DFT results

crystal & symmetry & theory & calculated band gap of the insulating spin channel [eV] \\
\hline
Ca₃GdTi₄O₁₂ & Pm & r²SCAN+U & 3.59 \\
Rb₆GeF₁₂ & R3̄ & r²SCAN & 6.80 \\
Ag₆UF₁₂ & R3̄ & r²SCAN & 1.40 \\
KHg(SO4)2 & P-3 & r²SCAN & 3.99 \\
CrSnO4 & I-4m2 & r²SCAN+U & 2.78 \\
Cr₆O₁₁ & P1̄ & r²SCAN+U & 3.57 \\
BaSrMgNbO₆ & F4̄3m & r²SCAN & 4.33 \\
CaEu₂IrO₆ & P2₁/c & r²SCAN & 3.40 \\
CeAm₃As₄ & Cmmm & r²SCAN+rVV10 & 0.64 \\
ZnMnScS₄ & Imma & r²SCAN & 0.95 \\
Ag6ZrF12 & R-3 & r²SCAN & 2.32 \\
K₅TeO₆ & C2/m & r²SCAN & 3.16 \\
Ba₃PaO₆ & R3̄ & r²SCAN & 4.07 \\
BaMnSe₃ & P2₁/m & r²SCAN+rVV10 & 1.14 \\
Tl₃Np₂VSe₆ & C2/m & r²SCAN+rVV10 & 1.67 \\
Ag₃HfF₈ & Pm3̄m & r²SCAN & 3.41 \\